First-principles data

Within Stillinger-Weber (force field), Cd5STe4 [Cm] is found to have an atomic volume of 32.0 A^3/atom.